Q: What does r²SCAN+rVV10 give for Cs2TcCl4F2 in C2/m, no. 12?
A: The magnetic moment is 0.0 μB/atom.

Task: estimate the r2SCAN result for Ta2CoP in Amm2, no. 38.
Answer: magnetic moment 0.0 μB/atom

Task: estimate the r2SCAN result for Ba8Sn2Ge in C2/m, no. 12.
Answer: magnetic moment 0.3 μB/atom

Task: estimate the r²SCAN+rVV10 result for CuZnCl4 in P-1, no. 2.
Answer: magnetic moment 0.0 μB/atom